DFT results

Q: What does HSE06 ΔSCF on r²SCAN geometries give for a Zn atom (neighbours O at 1.89, 1.94, 2.02 and 2.06 Å; nearest metal In at 3.06 Å) in amorphous InGaZnO4 of low density (5.53 g/cm³) (defect-free, quenched sample 4) (remark: not checked against measurements; a learned potential made the glass)?
A: The E<sub>B</sub>(Zn 2p) − ⟨E<sub>B</sub>(Zn 2p, defect-free film)⟩ is 0.06 eV.